Calculated properties

At the DFT (r2SCAN) level, an In atom (with a share of the trapped electrons; neighbours O at 2.17, 2.21, 2.28, 2.29 and 2.33 Å; nearest metal In at 2.84 Å; 3.04 Å from the defect) at interstitial H (charge -1; as a hydroxyl; nearest metals Zn at 2.5 Å, In at 2.7 Å, In at 2.8 Å, In at 3.0 Å and Zn at 3.1 Å) in amorphous multicomponent oxide with In, Ga and Zn cations in a mole ratio of 2:1:2 (remark: such values missed their lab check, which had only other elements; a learned potential made the glass; metals trap two of the electrons, and in HSE06 such forms are almost never as stable as charge +1; includes a lasting rearrangement of the glass) shows a C_Q (e²qQ/h) of ¹¹⁵In of -101 MHz and a quadrupolar asymmetry of 0.47.
According to HISS, a complex of tin at a substitutional site and interstitial hydrogen (Sn(C)–H(i)) in diamond (carbon) (net spin 1 μB at charge 0 and 0 μB at charge -1) (remark: the pair isn't bound at some charges) has a mass-weighted displacement ΔQ between charge states 0 and -1 of 0.93 amu^½ Å and a largest atomic displacement between the 0 and -1 charge states of 0.20 angstrom.
According to PBEsol on r²SCAN geometries, one impact of a neutral 5 eV O atom on reconstructed clean β-Si3N4(0001) (incident along the normal, aimed at a point 0.1 Å from the highest Si atom, on a line that passes 0.10 Å from Si 0.6 Å below the top and 1.66 Å from N at the top, slab at 0 K) (remark: not checked against measurements; one trajectory, not a mean) has a lasting energy change of the relaxed slab holding the O and whatever left it, at rest, relative to the untouched slab and the free projectile of -4.17 eV.
At the rev-vdW-DF2 level, the reaction Al(iPr-amd)(CH3)* → Al(iPr-amd)* + CH3* on Al/Cu-terminated θ-CuAl2(101) (iPr-amd: N,N'-diisopropylacetamidinate) (remark: this method missed its lab check) shows an activation barrier relative to the adsorbed reactant of 0.62 eV.
At the rev-vdW-DF2 level, Al(acac) adsorbed on Al/Cu-terminated η2-CuAl(001) (axes b < c < a) (acac: acetylacetonate) shows a d_min(Al–Cu), adsorbate Al to surface Cu of 2.52 angstrom, a minimum Al-Al bond length between adsorbate and surface of 2.73 angstrom, a d_min(O–Al), adsorbate O to surface Al of 1.86 angstrom, a d_min(C–Al), adsorbate C to surface Al of 2.16 angstrom, a maximum C-C bond length within the adsorbate of 1.52 angstrom and a length of the longest Al-O bond within the adsorbed species of 1.90 angstrom.
According to RPBE//rev-vdW-DF2, Cp ligand loss, Al(N(CH3)2)2(C5H5)(ads) → Al(N(CH3)2)2(ads) + C5H5(ads), on the Al-terminated NiAl(100) surface (remark: this method puts whole depositions too far uphill; an adsorbate's ring lies on the surface, and has nearly left its metal) has a reaction energy with each species adsorbed separately of -0.73 eV.
According to r²SCAN on HSE06 geometries, a complex of a beryllium atom occupying a gallium lattice site and a magnesium atom occupying a gallium lattice site (Be(Ga)–Mg(Ga)) in alpha-gallium(III) nitride (charge -1, spin 1/2, about C1 symmetry, nucleus: Ga with 4 N at 1.94 to 1.96 Å, 3.44 Å from the atom with the most spin) (remark: the sign means little, as η is near 1) has a ⁶⁹Ga quadrupolar coupling constant CQ of -5.98 MHz.
According to PBEsol ΔSCF on r²SCAN+rVV10 geometries, a C atom (bonded to H, N and 2 C; C-N 1.47 Å, C-C 1.54 Å) of intact adsorbed SiH3(NiPr2) on hydroxylated monoclinic ZrO2 (-111) facet with 4.5 μ-OH groups per nm² (coverage 0.75 per nm²) (remark: its lab check passed, but had no case like this; a bond of the surface opens) has a binding energy Eb of the carbon 1s level with respect to the vacuum level of the surface without adsorbates (calibrated to one measured line) of 290.08 eV.
At the DFT (PBEsol) level, the band of the rock of CH3 bonded to Si (the highest in wavenumber of 3 such; 3 modes per cell) at the reacting site after the step O-H* + SiMe3(NMe2) → O-SiMe3* + HNMe2 on silicon (111) surface terminated with one OH group per outermost atom (1.2 nm² cell) (remark: not checked against measurements; an idealized termination; the product may have lower forms) shows an IR intensity per cell with the field normal to the surface of 69 km/mol.
According to harmonic transition-state theory on r²SCAN+rVV10//rev-vdW-DF2, the reaction SiFI2* → SiFI* + I* on Ni/Si-terminated NiSi(010) (axes b < a < c) (remark: the same calculation in rev-vdW-DF2 missed its lab check on barriers) has a log10 of the forward rate coefficient in s⁻¹ at 200 °C of 10.9, a log10 of the forward rate coefficient in s⁻¹ at 300 °C of 11.1, a log10 of the forward rate coefficient in s⁻¹ at 400 °C of 11.2 and a common logarithm of the rate constant of the back reaction in s⁻¹ per site, at 300 °C and unit coverages of 2.3.
According to DD-r²SCAN, a palladium atom occupying an aluminum lattice site (Pd(Al)) in w-aluminum nitride (net spin 2 μB at charge -1 and 1 μB at charge -2) has a mass-weighted displacement ΔQ between charge states -1 and -2 of 1.47 amu^½ Å and a largest atomic displacement between the -1 and -2 charge states of 0.11 angstrom.
According to DFT (PBEsol), Au on Ni's site next to a vacancy of Ni in Ni (space group Fm-3m) (in the lowest form on its migration path) has a m_loc (solute) of 0.0 Bohr magnetons and a difference in total spin moment between the defective and perfect supercells, M(defect) − M(perfect) of -1.4 Bohr magnetons.